compound, case, method, remark, substitution energy [eV]
B2 RuTi, "Zr-on-Ti substitution, site fraction 1/16", r2SCAN, doubtful, 0.57